compound & space group & case & theory & remark & result \\
\hline
aqueous acid attack by H3O⁺ on cluster-modeled AlAs (AlCl2(H2O)-AsH2) with hydrolytic Al-As bond rupture & - & 3 more waters included explicitly, 1 mol dm⁻³ etchant, proceeds by hydrolysis & ωB97M-V/SMD//B3LYP-D4 & this method missed its lab check; the metal has fewer neighbors than in many solids, so may react far more easily than its film; the metal may hold too few waters; ωB97M-V's barriers on metals are below measured ones & Δ‡G at 25 °C (greatest increase from the reactants or any preceding local minimum) 45.3 kJ/mol; log10 of the per-bond transition state theory rate in s⁻¹ at 25 °C in 1 M etchant 4.9 \\
cubic diamond (C) & - & H in an interstitial position adjacent to a single vacancy (H_i–V_C), charge 0, spin 3/2, about C3v symmetry, nucleus: C with 1 H at 1.12 Å and 3 C at 1.52 Å, 2.73 Å from the atom with the most spin & r2SCAN on HSE06 geometries & a state with opposed spins is lower; not HSE06's ground state; in a test radical the isotropic part was over 25% off the all-electron value & isotropic ¹³C hyperfine coupling constant 32.4 MHz; ¹³C anisotropic hyperfine parameter b (A∥ = a + 2b) 6.72 MHz \\
Pca2₁ Hf0.5Zr0.5O2 with 6.25% Si on the cation sites & - & epitaxially strained to the (001) plane of the polar phase at -2% biaxial strain, in its own lowest-energy orientation, single Hf15Zr15Si2O64 SQS & r2SCAN & not checked against measurements & shortest lattice parameter of the pseudocubic cell 4.934 Å; intermediate axis length of the pseudocubic unit cell 5.108 Å; largest of the three pseudocubic cell lengths 5.213 Å \\
alpha-quartz SiO2 & P3221 & interstitial Li, in the lowest form on its migration path & r2SCAN & not checked against measurements & lowest principal value of the force dipole tensor at defect charge q = +1, Fermi level at the top of the valence band (positive when it dilates the crystal) 0.1 eV; second-largest principal value of the elastic dipole tensor Pij at q = +1 with the Fermi level at the valence band edge (positive sign for expansion) 0.9 eV; elastic dipole tensor, max. principal value (q = +1, EF at VBM, > 0 for expansion) 2.2 eV \\